crystal, case, theory, result
gaseous MnMe2, name: dimethylmanganese, ωB97M-V//ωB97X-D3(BJ), Mn 4s share of the extra electron's orbital in the relaxed anion 46 %; Mn 3d share of the extra electron's orbital in the relaxed anion 36 %; share of the extra electron's orbital in the relaxed anion that lies outside the free atoms' occupied shells 13 %; root-mean-square radius of the extra electron's orbital in the relaxed anion 2.5 Å
gaseous Mn(OH), name: hydroxomanganese, ωB97M-V//ωB97X-D3(BJ), Mn 4s share of the extra electron's orbital in the relaxed anion 80 %; Mn 3d share of the extra electron's orbital in the relaxed anion 6 %; share of the extra electron's orbital in the relaxed anion that lies outside the free atoms' occupied shells 11 %; root-mean-square radius of the extra electron's orbital in the relaxed anion 2.4 Å
gaseous Mn(OH)2, name: dihydroxomanganese, ωB97M-V//ωB97X-D3(BJ), Mn 4s share of the extra electron's orbital in the relaxed anion 60 %; Mn 3d share of the extra electron's orbital in the relaxed anion 23 %; share of the extra electron's orbital in the relaxed anion that lies outside the free atoms' occupied shells 13 %; root-mean-square radius of the extra electron's orbital in the relaxed anion 2.4 Å
gaseous MnO, name: manganese monoxide, ωB97M-V//ωB97X-D3(BJ), Mn 4s share of the extra electron's orbital in the relaxed anion 77 %; share of the extra electron's orbital in the relaxed anion that lies outside the free atoms' occupied shells 17 %; root-mean-square radius of the extra electron's orbital in the relaxed anion 2.2 Å